Relaxed structures from a DFT study of Rh(CH2CHCH2)(CO)2 adsorbed on Rh(211) precovered with 1.9 CH2CHCH2 per nm²

They can include metastable forms and reference structures, such as a clean host or a free molecule. Learned potentials proposed many of the starting structures, and made any amorphous part.

A slab (C11H15O2Rh73), relaxed in rev-vdW-DF2 with the first 36 atoms held:
101
Lattice="10.4379 0 0 -2.0876 10.227 0 0 0 30" pbc="T T F"
Rh 9.394 0.852 6
Rh 7.307 2.557 6
Rh 5.219 4.261 6
Rh 3.131 5.966 6
Rh 1.044 7.67 6
Rh -1.044 9.375 6
Rh 3.479 0 6.778
Rh 1.392 1.704 6.778
Rh -0.696 3.409 6.778
Rh 7.654 5.114 6.778
Rh 5.567 6.818 6.778
Rh 3.479 8.523 6.778
Rh 5.915 0.852 7.556
Rh 3.827 2.557 7.556
Rh 1.74 4.261 7.556
Rh -0.348 5.966 7.556
Rh 8.002 7.67 7.556
Rh 5.915 9.375 7.556
Rh 0 0 8.334
Rh 8.35 1.704 8.334
Rh 6.263 3.409 8.334
Rh 4.175 5.114 8.334
Rh 2.088 6.818 8.334
Rh 0 8.523 8.334
Rh 2.436 0.852 9.112
Rh 0.348 2.557 9.112
Rh 8.698 4.261 9.112
Rh 6.611 5.966 9.112
Rh 4.523 7.67 9.112
Rh 2.436 9.375 9.112
Rh 6.959 0 9.89
Rh 4.871 1.704 9.89
Rh 2.783 3.409 9.89
Rh 0.696 5.114 9.89
Rh -1.392 6.818 9.89
Rh 6.959 8.523 9.89
Rh 9.379 0.838 10.653
Rh 7.296 2.539 10.653
Rh 5.207 4.246 10.659
Rh 3.116 5.952 10.653
Rh 1.033 7.653 10.653
Rh -1.056 9.36 10.658
Rh 1.374 1.683 11.401
Rh 9.728 3.392 11.4
Rh 7.637 5.093 11.401
Rh 5.55 6.797 11.401
Rh 3.464 8.505 11.399
Rh 1.374 10.207 11.401
Rh 5.907 0.863 12.203
Rh 3.832 2.563 12.192
Rh 1.752 4.256 12.203
Rh -0.357 5.977 12.203
Rh 8.009 7.675 12.192
Rh 5.926 9.371 12.202
Rh 10.434 0.002 13.031
Rh 8.355 1.71 13.035
Rh 6.265 3.406 13.032
Rh 4.171 5.115 13.031
Rh 2.092 6.824 13.033
Rh 0.002 8.519 13.031
Rh 2.42 0.833 13.691
Rh 0.334 2.547 13.7
Rh 8.691 4.247 13.7
Rh 6.596 5.948 13.69
Rh 4.508 7.661 13.699
Rh 2.428 9.359 13.699
Rh 0.663 5.074 14.412
Rh 4.838 10.188 14.412
Rh 4.85 1.655 14.467
Rh 2.74 3.378 14.468
Rh 9.032 6.775 14.473
Rh 6.912 8.488 14.461
H 6.016 3.212 16.283
H 4.03 4.832 16.287
H -0.212 8.352 16.253
H 8.204 9.935 16.27
C 5.319 2.37 16.38
C 3.346 3.98 16.382
C -0.894 7.5 16.374
C 7.536 9.07 16.37
C 3.923 2.672 16.52
C 8.142 7.772 16.513
H 3.287 1.891 16.947
H 7.522 6.982 16.946
H 5.705 1.526 16.963
H 2.439 4.189 16.959
H -0.483 6.667 16.956
H 6.632 9.262 16.959
H -0.682 10.122 18.458
H -0.523 7.864 19.466
C -0.987 9.977 19.495
H 0.415 0.503 19.897
O 4.439 1.773 19.989
C -0.964 8.679 20.048
C 3.719 0.996 20.447
Rh 0.467 9.923 21.137
C -1.181 8.499 21.431
H -1.022 7.52 21.88
H 8.565 9.159 21.965
C 1.413 9.556 22.722
O 2.004 9.319 23.682

A slab (C6H10Rh72), relaxed in rev-vdW-DF2 with the first 36 atoms held:
88
Lattice="10.4379 0 0 -2.0876 10.227 0 0 0 25" pbc="T T F"
Rh 9.394 0.852 6
Rh 7.307 2.557 6
Rh 5.219 4.261 6
Rh 3.131 5.966 6
Rh 1.044 7.67 6
Rh -1.044 9.375 6
Rh 3.479 0 6.778
Rh 1.392 1.704 6.778
Rh -0.696 3.409 6.778
Rh 7.654 5.114 6.778
Rh 5.567 6.818 6.778
Rh 3.479 8.523 6.778
Rh 5.915 0.852 7.556
Rh 3.827 2.557 7.556
Rh 1.74 4.261 7.556
Rh -0.348 5.966 7.556
Rh 8.002 7.67 7.556
Rh 5.915 9.375 7.556
Rh 0 0 8.334
Rh 8.35 1.704 8.334
Rh 6.263 3.409 8.334
Rh 4.175 5.114 8.334
Rh 2.088 6.818 8.334
Rh 0 8.523 8.334
Rh 2.436 0.852 9.112
Rh 0.348 2.557 9.112
Rh 8.698 4.261 9.112
Rh 6.611 5.966 9.112
Rh 4.523 7.67 9.112
Rh 2.436 9.375 9.112
Rh 6.959 0 9.89
Rh 4.871 1.704 9.89
Rh 2.783 3.409 9.89
Rh 0.696 5.114 9.89
Rh -1.392 6.818 9.89
Rh 6.959 8.523 9.89
Rh 5.214 4.255 10.649
Rh 3.126 5.957 10.648
Rh 9.385 0.845 10.654
Rh 7.299 2.546 10.654
Rh 1.031 7.66 10.654
Rh -1.058 9.37 10.655
Rh 1.37 1.688 11.433
Rh 9.74 3.38 11.437
Rh 7.641 5.09 11.402
Rh 5.551 6.795 11.398
Rh 3.454 8.501 11.397
Rh 1.365 10.217 11.412
Rh 5.91 0.857 12.169
Rh 3.808 2.553 12.174
Rh 1.729 4.255 12.192
Rh -0.35 5.975 12.179
Rh 8.012 7.657 12.201
Rh 5.914 9.368 12.181
Rh 8.325 1.709 13.025
Rh 6.257 3.415 13.043
Rh 4.166 5.112 13.036
Rh 2.082 6.812 13.032
Rh 0.007 8.527 13.01
Rh 8.334 10.207 12.986
Rh 8.681 4.272 13.696
Rh 6.583 5.949 13.694
Rh 4.498 7.655 13.691
Rh 2.427 9.375 13.69
Rh 2.43 0.848 13.797
Rh 0.306 2.534 13.888
Rh 4.874 1.673 14.414
Rh 2.814 3.416 14.414
Rh 6.878 8.471 14.41
Rh 4.831 10.182 14.411
Rh 0.663 5.125 14.458
Rh 9.021 6.84 14.485
H 10.135 0.304 15.534
C 0.429 1.111 15.702
C 1.818 0.71 15.824
C -0.077 2.394 16.01
H 0.476 7.984 16.076
H -0.116 9.881 16.071
H 9.289 2.513 16.187
C -0.044 7.045 16.285
H 2.441 1.378 16.439
C 0.801 5.876 16.407
H 0.569 3.08 16.564
H 1.869 6.083 16.559
C -1.43 7.101 16.6
H 8.572 8.068 16.871
H 0.41 5.081 17.056
H 8.529 6.234 17.069
